CaCdZn2S4 (space group Amm2) by r2SCAN+D3(BJ)-ATM => harmonic mean of the directional hole effective masses 0.522 m_e
Nb₂Cd₃O₈ (space group C2/m) by mTASK => harmonic mean of the directional hole effective masses 2.286 m_e
Cd₆MgSeTe₆ (space group R3m) by r²SCAN => harmonic mean of the directional hole effective masses 0.275 m_e
Li₂TeIBr₅ (space group Cm) by r2SCAN+D3(BJ) => harmonic mean of the directional hole effective masses 0.829 m_e, maximum phonon frequency at Γ (simulation cell) 271.8 cm⁻¹, mixing energy relative to Li₂TeI₆ and Li₂TeBr₆ in the P3̄1m structure 3.359 meV atom⁻¹
Al₆P₅As (space group P4̄m2) by PBEsol => harmonic mean of the directional hole effective masses 0.351 m_e, isotropic shear modulus μ (Hill approximation) 44.60 GPa, aggregate Young's modulus Y (VRH) 113.8 GPa, elastic modulus C11 152.9 GPa, elastic modulus C12 36.34 GPa
Sn₂PbCaTe₄ (space group P2/m) by PBEsol (remark: doubtful) => harmonic mean of the directional hole effective masses 0.071 m_e
BaCaTi2O6 (space group R3) by r²SCAN => harmonic mean of the directional hole effective masses 2.195 m_e, maximum phonon frequency at Γ (simulation cell) 726.2 cm⁻¹, mixing energy relative to CaTiO₃ and BaTiO₃ in the R3̄ structure 8.352 meV atom⁻¹
ordered Cd₀.₈Hg₀.₂S (space group R3m) by r²SCAN => harmonic mean of the directional hole effective masses 0.316 m_e
LiTiPdGa (space group F-43m) by PBEsol => harmonic mean of the directional hole effective masses 1.039 m_e, isotropic shear modulus μ (Hill approximation) 68.87 GPa, aggregate Young's modulus Y (VRH) 175.6 GPa, elastic modulus C11 173.6 GPa, elastic modulus C12 108.1 GPa
Mn2SnO4 (space group Cmmm) by PBEsol (remark: doubtful) => harmonic mean of the directional hole effective masses 1.003 m_e
ordered AgInTe₀.₅Se₁.₅ (space group C2) by HISS+SOC => harmonic mean of the directional hole effective masses 0.242 m_e, mixing energy relative to AgInTe₂ and AgInSe₂ in the I4̄2d structure 7.883 meV atom⁻¹
ordered Mg₀.₂₅Zn₀.₇₅Se (space group Pmm2) by PBEsol+U => harmonic mean of the directional hole effective masses 0.313 m_e
Au₃Rb₂CsP₂ (space group R3̄m) by LDA => harmonic mean of the directional hole effective masses 0.363 m_e
InNaS₂ (space group P3̄m1) by WC+SOC => harmonic mean of the directional hole effective masses 0.689 m_e
Ti₂Si₃C₅ (space group P3m1) by GLLB-SC => harmonic mean of the directional hole effective masses 0.875 m_e
RbMgN3O6 (space group R3) by LDA (remark: doubtful) => harmonic mean of the directional hole effective masses 3.487 m_e